crystal, symmetry, measured, functional, result
C₃₀H₄₄N₂O₄, P1̄, -, r2SCAN+rVV10 shifted to the HSE06 gap, refractive index at long wavelengths 1.81; electronic permittivity 3.29; refractive index at 589 nm 1.97; birefringence at long wavelengths 0.570; birefringence at 589 nm 0.897; onset of direct absorption at 1 per μm 2.95 eV
Sr₂MgRhO₆, I4/m, -, r2SCAN shifted to the HSE06 gap, refractive index at long wavelengths 2.96; electronic permittivity 8.76; refractive index at 589 nm 2.17; birefringence at long wavelengths 0.053; birefringence at 589 nm 0.602; onset of direct absorption at 1 per μm 1.34 eV
Hg₅At₂, C2/m, -, r2SCAN+rVV10 shifted to the HSE06 gap, refractive index at long wavelengths 3.78; electronic permittivity 14.3; refractive index at 589 nm 4.37; birefringence at long wavelengths 0.862; birefringence at 589 nm 1.390; onset of direct absorption at 1 per μm 1.12 eV
MgUI₆, P3̄1m, -, r2SCAN+rVV10 shifted to the HSE06 gap, refractive index at long wavelengths 2.05; electronic permittivity 4.20; refractive index at 589 nm 2.14; birefringence at long wavelengths 0.065; birefringence at 589 nm 0.071; onset of direct absorption at 1 per μm 2.66 eV
Cs₈OCl₃F₃, R3̄m, -, r2SCAN+rVV10 shifted to the HSE06 gap, refractive index at long wavelengths 1.63; electronic permittivity 2.66; refractive index at 589 nm 1.67; birefringence at long wavelengths 0.002; birefringence at 589 nm 0.006; Abbe number 16
Cs₂RuCl₄F₂, I4/mmm, -, r2SCAN+rVV10 shifted to the HSE06 gap, refractive index at long wavelengths 1.76; electronic permittivity 3.09; refractive index at 589 nm 1.80; birefringence at long wavelengths 0.115; birefringence at 589 nm 0.137; onset of direct absorption at 1 per μm 3.53 eV
NaICl4, C2/c, -, r2SCAN+rVV10 shifted to the HSE06 gap, refractive index at long wavelengths 2.00; electronic permittivity 3.99; refractive index at 589 nm 2.10; birefringence at long wavelengths 0.610; birefringence at 589 nm 0.732; Abbe number 13
Ba2CaWN4, Pmmn, -, r2SCAN shifted to the HSE06 gap, refractive index at long wavelengths 2.31; electronic permittivity 5.33; refractive index at 589 nm 2.43; birefringence at long wavelengths 0.029; birefringence at 589 nm 0.034; onset of direct absorption at 1 per μm 3.22 eV
BiTe₂, C2/m, -, r2SCAN shifted to the HSE06 gap+SOC, refractive index at long wavelengths 5.37; electronic permittivity 28.8; refractive index at 589 nm 4.20; birefringence at long wavelengths 1.902; birefringence at 589 nm 0.738; onset of direct absorption at 1 per μm 0.37 eV
UHCl₂, P6₃/mmc, -, r2SCAN+rVV10 shifted to the HSE06 gap, refractive index at long wavelengths 2.05; electronic permittivity 4.19; refractive index at 589 nm 2.15; birefringence at long wavelengths 0.217; birefringence at 589 nm 0.299; onset of direct absorption at 1 per μm 2.71 eV
Cs₄SrSn₃Se₉, R3, -, r2SCAN+rVV10 shifted to the HSE06 gap, refractive index at long wavelengths 2.27; electronic permittivity 5.17; refractive index at 589 nm 2.46; birefringence at long wavelengths 0.042; birefringence at 589 nm 0.061; onset of direct absorption at 1 per μm 2.74 eV
Na2Ni2PaS4, C2/m, -, r2SCAN shifted to the HSE06 gap, refractive index at long wavelengths 3.37; electronic permittivity 11.4; refractive index at 589 nm 3.07; birefringence at long wavelengths 1.166; birefringence at 589 nm 0.676; onset of direct absorption at 1 per μm 0.90 eV
C₁₅H₁₄ClN, Cc, -, r2SCAN+rVV10 shifted to the HSE06 gap, refractive index at long wavelengths 1.84; electronic permittivity 3.38; refractive index at 589 nm 1.93; birefringence at long wavelengths 0.499; birefringence at 589 nm 0.637; Abbe number 11
CsAgPtF6, P312, -, r2SCAN shifted to the HSE06 gap, refractive index at long wavelengths 1.54; electronic permittivity 2.36; refractive index at 589 nm 1.56; birefringence at long wavelengths 0.037; birefringence at 589 nm 0.044; Abbe number 38
Cs₆HCl₃F₂, C2/m, -, r2SCAN+rVV10 shifted to the HSE06 gap, refractive index at long wavelengths 1.60; electronic permittivity 2.56; refractive index at 589 nm 1.62; birefringence at long wavelengths 0.009; birefringence at 589 nm 0.010; Abbe number 42
V₄O₅F₇, P1, -, r2SCAN+U shifted to the HSE06 gap, refractive index at long wavelengths 2.00; electronic permittivity 3.98; refractive index at 589 nm 2.11; birefringence at long wavelengths 0.252; birefringence at 589 nm 0.313; onset of direct absorption at 1 per μm 2.83 eV
Tl2CaBr8, C2/m, -, r2SCAN+rVV10 shifted to the HSE06 gap, refractive index at long wavelengths 2.02; electronic permittivity 4.06; refractive index at 589 nm 2.17; birefringence at long wavelengths 0.142; birefringence at 589 nm 0.143; onset of direct absorption at 1 per μm 2.40 eV
WMo₂O₆, P4₂/mnm, -, r2SCAN+U shifted to the HSE06 gap, refractive index at long wavelengths 2.67; electronic permittivity 7.14; refractive index at 589 nm 3.45; birefringence at long wavelengths 0.045; birefringence at 589 nm 0.166; onset of direct absorption at 1 per μm 1.75 eV
Zn₄ZrTiO₈, C2/m, -, r2SCAN shifted to the HSE06 gap, refractive index at long wavelengths 2.05; electronic permittivity 4.22; refractive index at 589 nm 2.11; birefringence at long wavelengths 0.098; birefringence at 589 nm 0.112; Abbe number 27
RbKRuCl₆, P312, -, r2SCAN+rVV10 shifted to the HSE06 gap, refractive index at long wavelengths 1.79; electronic permittivity 3.19; refractive index at 589 nm 1.85; birefringence at long wavelengths 0.030; birefringence at 589 nm 0.045; onset of direct absorption at 1 per μm 2.51 eV
B-type Ho₂O₃, -, "refractive index = 2.03 (B-type, at 589 nm, only one index listed); Ho2O3 (phase not stated): electronic permittivity = 3.56 (optical-region permittivity, evaporated thin film, amorphous or polycrystalline)", r2SCAN shifted to the HSE06 gap, refractive index at long wavelengths 1.95; electronic permittivity 3.82; refractive index at 589 nm 1.98; birefringence at long wavelengths 0.040; birefringence at 589 nm 0.043; Abbe number 48
MgNi₂(SeO₃)₂Cl₂, C2/m, -, r2SCAN+U shifted to the HSE06 gap, refractive index at long wavelengths 1.90; electronic permittivity 3.62; refractive index at 589 nm 1.94; birefringence at long wavelengths 0.097; birefringence at 589 nm 0.104; Abbe number 33
K₃Al₂As₃, P2₁/m, -, r2SCAN+rVV10 shifted to the HSE06 gap, refractive index at long wavelengths 2.58; electronic permittivity 6.68; refractive index at 589 nm 2.95; birefringence at long wavelengths 0.188; birefringence at 589 nm 0.306; onset of direct absorption at 1 per μm 2.39 eV
Sr2GaRuO6, Fm-3m, -, r2SCAN shifted to the HSE06 gap, refractive index at long wavelengths 2.35; electronic permittivity 5.51; refractive index at 589 nm 2.56; onset of direct absorption at 1 per μm 2.82 eV; calculated onset above band gap 0.68 eV; onset of direct absorption at 10 per μm 2.92 eV